{"formula": "SiHI on the mixed cobalt/silicon-terminated CoSi2 (110) surface", "xc": "rev-vdW-DF2", "minimum adsorbate–surface Si–Co distance [Å]": 2.31, "nearest-neighbor distance from adsorbate Si to surface Si [Å]": 2.46, "minimum adsorbate–surface I–Co distance [Å]": 2.63, "d_Si–H of the adsorbed species [Å]": 1.50, "d_Si–I of the adsorbed species [Å]": 2.71}